Calculated properties

With r²SCAN, we obtain for trigonal NaLiTa₂S₄ (P3̄m1) (remark: without LO-TO splitting) a highest Γ-point phonon frequency of 431 cm⁻¹.